First-principles data

r²SCAN gives Ra<sub>2</sub>YbSbO<sub>6</sub> (Fm-3m, cubic) a minimum Sb–O interatomic distance of 2.01 Å, a minimum Yb–O interatomic distance of 2.23 Å and a minimum Ra–O interatomic distance of 3.00 Å.

r²SCAN+rVV10 gives MnIn<sub>4</sub>SnSe<sub>8</sub> (R3m, rhombohedral) a minimum In–Se interatomic distance of 2.63 Å, a minimum Mn–Se interatomic distance of 2.66 Å and a minimum Sn–Se interatomic distance of 2.71 Å.

r²SCAN predicts that SrNbGe<sub>3</sub> (P6<sub>3</sub>/mmc, hexagonal) has a distance between nearest germanium atoms of 2.57 Å, a minimum Nb–Ge interatomic distance of 2.67 Å and a minimum Sr–Ge interatomic distance of 3.22 Å.

r²SCAN predicts that LiIrSb (P4/nmm) has a minimum Ir–Sb interatomic distance of 2.65 Å and a minimum Li–Ir interatomic distance of 2.75 Å.

r²SCAN predicts that NbFe4P2 (P42/mnm) has a minimum Fe–P interatomic distance of 2.25 Å and a minimum Nb–P interatomic distance of 2.74 Å.

r²SCAN gives La<sub>4</sub>CoIn<sub>12</sub> (Im-3m, cubic) a minimum Co–In interatomic distance of 2.61 Å, a distance between nearest indium atoms of 3.22 Å and a minimum La–In interatomic distance of 3.37 Å.

r²SCAN predicts that Ag<sub>3</sub>VCl<sub>2</sub>F<sub>6</sub> (C2/m, monoclinic) has a minimum V–F interatomic distance of 1.79 Å and a minimum Ag–Cl interatomic distance of 2.46 Å.

r²SCAN+rVV10 gives K<sub>5</sub>AuSb<sub>2</sub> (R-3m, rhombohedral) a minimum Au–Sb interatomic distance of 2.64 Å, a minimum K–Sb interatomic distance of 3.47 Å, a minimum K–Au interatomic distance of 3.53 Å and a distance between nearest potassium atoms of 3.69 Å.

r²SCAN gives Sc<sub>2</sub>NiSi<sub>2</sub> (P4/mbm, tetragonal) a minimum Ni–Si interatomic distance of 2.36 Å and a minimum Sc–Si interatomic distance of 2.67 Å.

r²SCAN gives YCoNiGa<sub>2</sub> (I-4m2, tetragonal) a minimum Co–Ga interatomic distance of 2.35 Å, a minimum Ni–Ga interatomic distance of 2.35 Å and a minimum Y–Ga interatomic distance of 3.16 Å.

r²SCAN gives Ni5Pt7 (C2/m) a minimum Ni–Pt interatomic distance of 2.55 Å.

r²SCAN predicts that Ti<sub>6</sub>TaMo<sub>2</sub> (C2/m, monoclinic) has a minimum Ti–Mo interatomic distance of 2.66 Å and a minimum Ta–Mo interatomic distance of 2.74 Å.

r²SCAN predicts that RuPdPt14 (P4/mmm) has a minimum Ru–Pt interatomic distance of 2.75 Å, a distance between nearest platinum atoms of 2.76 Å and a minimum Pd–Pt interatomic distance of 2.77 Å.

r²SCAN+U gives Li<sub>2</sub>Fe<sub>3</sub>PtO<sub>8</sub> (R-3m, rhombohedral) a minimum Fe–O interatomic distance of 1.98 Å, a minimum Li–O interatomic distance of 1.99 Å and a minimum Pt–O interatomic distance of 2.01 Å.

r²SCAN predicts that Mg<sub>3</sub>TcH<sub>7</sub> (P6<sub>3</sub>/mmc, hexagonal) has a minimum Tc–H interatomic distance of 1.74 Å and a minimum Mg–H interatomic distance of 1.91 Å.

r²SCAN+rVV10 gives C12H10AgN3O5 (C2) a minimum C–H interatomic distance of 1.08 Å, a minimum C–O interatomic distance of 1.22 Å, a minimum O–N interatomic distance of 1.25 Å, a minimum C–N interatomic distance of 1.34 Å, a distance between nearest carbon atoms of 1.38 Å and a minimum Ag–N interatomic distance of 2.20 Å.